Simulation summary

Task: estimate the HSEsol result for Y2MnGa3 (P63/mmc).
Answer: average DOS within approximately ±0.4 eV of the Fermi level 0.447 states/eV per atom, DOS spin polarization near EF 14.79 % and largest local magnetic moment (spin contribution) 4.184 μB